Simulation summary

Formula; Space group; Method; Specific surface energy [J/m²]
MnFe4Ga(20-21) slab; P3m1; r²SCAN; 2.0
Fe8Al(211) slab; I4/mmm; r²SCAN; 2.5